cubic ordered HgSe0.25S0.75 (space group P-43m) | r²SCAN | calculated E_gap 0.00 eV
bismuthinite (bismuth sulfide) (space group Pnma) | HSE06 | calculated smallest direct band-gap energy E_g,dir 2.00 eV; vs measured: Bi2S3 (Pnma): smallest direct gap 1.7 eV (electrodeposited film)
rhombohedral MgSb2Te4 (space group R-3m) | AMSET without the carriers' screening of phonons (r2SCAN's bands fitted to HSE06's, with spin-orbit coupling) | relative contribution of polar optical phonons to electron scattering in the pure crystal at 900 K 93 % | AMSET n-type PF_best/PF_worst at 900 K and the optimal doping for the best axis 1.1 | AMSET power factor at 900 K and optimal electron doping along the most favourable axis 46.2 μW/(cm K²) | n-type electrical conductivity from AMSET at a carrier density of 10¹⁹ cm⁻³ and T = 900 K 64 S/cm | μ_e (n = 10¹⁹ cm⁻³, 900 K, AMSET) 36 cm² V⁻¹ s⁻¹
tetragonal SrO2 (strontium peroxide) (space group I4/mmm) | HSE06 | calculated smallest direct band-gap energy E_g,dir 4.68 eV
rhombohedral Ru2V2Ge (space group R-3m) | r²SCAN | phonon-limited resistivity at 300 K along the most conductive direction (r2SCAN) 16.62 micro-ohm cm
orthorhombic Ba2YCu3O7 (yttrium barium copper oxide) (space group Pmmm) | r²SCAN | K_0 126 GPa; vs measured: bulk modulus 125 GPa (adiabatic; optimal oxygen content, O7-δ)
cubic ordered Ge0.125Si0.875 (space group I-43m) | r²SCAN | K_0 94 GPa
monoclinic Ga2Ba6O (space group P21/c) | Boltzmann equation in r2SCAN (remark: without scattering by electrons or spins; metallic, and in good metals electrons carry most of the heat; the lattice part leaves out scattering by electrons, so may be too high) | κ_L anisotropy (max/min) at 300 K from the r²SCAN phonon BTE 1.24 | 300 K lattice thermal conductivity (LTC) in the lowest-κ direction from r2SCAN Boltzmann transport calculations 0.62 W/mK | isotropic average of the lattice thermal conductivity at 300 K at the r2SCAN level 0.695 W/mK
rhombohedral Bi8Te3 (space group R-3m) | r2SCAN+rVV10 | total magnetic moment per atom 0.00 μB/atom
monoclinic Ti3LiO6 (space group C2/m), (20-3) facet | r²SCAN | electron work function 3.59 eV
stranskiite (CuZn2As2O8) | r2SCAN+U with independent particles and r2SCAN+U's gap | spread of the absorption onset energy E_onset between polarisations 0.69 eV | IPA optical dielectric constant 3.72 | abs. coeff. (589 nm) 0.00 per μm | maximum theoretical power conversion efficiency (PCE) of a solar absorber layer 30 nm thick 2.36 %
orthorhombic NiHo2BaO5 (space group Immm) | HSE06, on the structure from r2SCAN+U | electronic part of the relative permittivity (ε_el) 4.12